Simulation summary

With DFT (r2SCAN), we obtain for TiNiCu (I4mm) a ΔEf of -0.3 eV per atom. With rMS-RPBEl, we obtain for NiCuIn4 (P4/mmm) a density of states within about 0.2 eV of the Fermi energy of 0.352 states/eV per atom. With hybrid DFT (HSE06), we obtain for V3MoSi2Ge2 (Pmm2) a ΔEf of -0.2 eV per atom. Calculations on Li2CdI4 (Cmmm) with PET-OMAD-S+D3(BJ) (machine-learned potential) yield an average volume per atom of 28 Å^3/atom.